DFT results

According to r2SCAN, Hf4InGaC2 in P-6m2 has a per-atom electron population of the occupied Hf(5d) states of 2.9, a mean energy of the filled hafnium 5d states measured from the Fermi level of -2.78 eV, a per-atom electron population of the occupied In(5s) states of 1.1, a mean energy of the filled indium 5s states measured from the Fermi level of -5.45 eV, a per-atom electron population of the occupied In(5p) states of 2.3 and a mean energy of the filled indium 5p states measured from the Fermi level of -2.61 eV. According to r2SCAN, Tl2Ag5F12 in P-1 has a per-atom electron population of the occupied Tl(6s) states of 0.7, an occupied Tl 6s band center relative to the valence band maximum of -6.82 eV, a per-atom electron population of the occupied Tl(6p) states of 0.5, an occupied Tl 6p band center relative to the valence band maximum of -4.75 eV, a per-atom electron population of the occupied Ag(4d) states of 9.8 and an occupied Ag 4d band center relative to the valence band maximum of -1.36 eV. At the r2SCAN+rVV10 level, InTe in R-3m shows a per-atom electron population of the occupied In(5s) states of 1.2, an occupied In 5s band center relative to the valence band maximum of -5.98 eV, a per-atom electron population of the occupied In(5p) states of 1.8, a per-atom electron population of the occupied Te(5s) states of 1.7, an occupied Te 5s band center relative to the valence band maximum of -11.32 eV and a per-atom electron population of the occupied Te(5p) states of 4.3. At the r2SCAN level, Ti4NiSb2 in I4/mcm shows a per-atom electron population of the occupied Ti(3d) states of 3.0, a mean energy of the filled titanium 3d states measured from the Fermi level of -1.78 eV, a per-atom electron population of the occupied Ni(3d) states of 8.7, a mean energy of the filled nickel 3d states measured from the Fermi level of -2.85 eV, a per-atom electron population of the occupied Sb(5s) states of 1.6 and a mean energy of the filled antimony 5s states measured from the Fermi level of -10.03 eV. At the r2SCAN level, LaRh3C in Pm-3m shows a per-atom electron population of the occupied La(5d) states of 2.1, a mean energy of the filled lanthanum 5d states measured from the Fermi level of -3.37 eV, a per-atom electron population of the occupied La(4f) states of 0.3, a mean energy of the filled lanthanum 4f states measured from the Fermi level of -2.58 eV, a per-atom electron population of the occupied Rh(4d) states of 8.1 and a mean energy of the filled rhodium 4d states measured from the Fermi level of -2.86 eV. According to r2SCAN, BaLaGaO4 in P212121 has a per-atom electron population of the occupied Ga(4s) states of 0.5, an occupied Ga 4s band center relative to the valence band maximum of -4.71 eV, a per-atom electron population of the occupied Ga(4p) states of 0.8, an occupied Ga 4p band center relative to the valence band maximum of -2.58 eV, a per-atom electron population of the occupied O(2p) states of 5.0 and an occupied O 2p band center relative to the valence band maximum of -1.36 eV. According to r2SCAN, Hf3NiPd3As4 in Pm has a per-atom electron population of the occupied As(4s) states of 1.5, a mean energy of the filled arsenic 4s states measured from the Fermi level of -12.23 eV, a per-atom electron population of the occupied As(4p) states of 3.7 and a mean energy of the filled arsenic 4p states measured from the Fermi level of -4.37 eV. According to r2SCAN, KNaEuNbO5 in P4/nmm has a per-atom electron population of the occupied K(3p) states of 6.0, an occupied K 3p band center relative to the valence band maximum of -12.93 eV, a per-atom electron population of the occupied Eu(5d) states of 1.1, an occupied Eu 5d band center relative to the valence band maximum of -2.91 eV, a per-atom electron population of the occupied Eu(4f) states of 6.2 and an occupied Eu 4f band center relative to the valence band maximum of -0.74 eV.